| compound | space group | system | experiment | functional | remark | formation energy [eV/atom] |
|---|---|---|---|---|---|---|
| TaWS3Se | C2/m | - | - | rev-vdW-DF2 | doubtful: it includes the strain energy of another functional's geometry | -1.0 |
| InGa2Al3P6 | P31m | - | - | PBE+D3(BJ) | doubtful: it includes the strain energy of another functional's geometry | -0.4 |
| GeBiSbTe₄ | R3m | free-standing 2D crystal, layer number N = 1 | - | r2SCAN | doubtful: it includes the strain energy of another functional's geometry | -0.1 |
| Sc₂InGaO₆ | P-3m1 | - | - | MACE-MPA-0+D3(BJ) (machine-learned potential) | - | -2.7 |
| TaVN2 | Amm2 | - | - | r2SCAN+rVV10 | doubtful: it includes the strain energy of another functional's geometry | -1.4 |
| Si2SbAs3O14 | P3 | - | - | SevenNet-0 (machine-learned potential) | - | -1.5 |
| Sn3SiO8 | P2/m | - | - | rVV10 | doubtful: it includes the strain energy of another functional's geometry | -2.0 |
| Pt₂SSeTe₂ | Pm | - | - | PBE | doubtful: it includes the strain energy of another functional's geometry | -0.3 |
| In₆WO₁₂ | R-3 | - | - | TPSS | doubtful: it includes the strain energy of another functional's geometry | -1.7 |
| HfSn₃Se₃S₅ | Cm | - | - | PBE+D3(BJ) | - | -0.7 |
| Cd₄S₂SeTe | R3m | - | - | PBEsol | - | -0.5 |
| Ca₂Pt₃O₈ | R-3m | - | - | WC | - | -1.5 |
| In4AlP2As3 | Cm | - | - | r2SCAN+D3(BJ) | doubtful: it includes the strain energy of another functional's geometry | -0.4 |
| Ti₃Ag | Pm-3m | - | - | SevenNet-l3i5 (machine-learned potential) | - | 0.1 |
| LaLuO₃ | Imma | - | - | PBEsol | - | -3.5 |
| CrIBr₂ | - | free-standing 2D crystal | - | PBEsol | - | -0.8 |
| Ti₂CO | R-3m | - | - | MACE-MPA-0 (machine-learned potential) | - | -1.9 |
| Co₃Ni₃Cd₂N₂ | Pmmm | - | - | PBE | doubtful: it includes the strain energy of another functional's geometry | 0.0 |
| MnBi | P63/mmc | - | formation enthalpy = -20.1 kJ/mol (NiAs type, 298 K) | MACE-MPA-0 (machine-learned potential) | - | 0.1 |
| Mo₃MnAl₂ | P4mm | - | - | PBE | doubtful: it includes the strain energy of another functional's geometry | -0.1 |
| InGaMgO₄ | R3m | - | - | PBE | - | -2.0 |
| VMoH | Cm | - | - | PBEsol | doubtful: it includes the strain energy of another functional's geometry | -0.1 |
| Ga4AlAsP2Sb2 | Cm | - | - | PET-OMAD-S+D3(BJ) (machine-learned potential) | - | -0.2 |
| Al7GaTe2Se2S4 | - | sheet | - | MACE-MPA-0 (machine-learned potential) | - | -0.7 |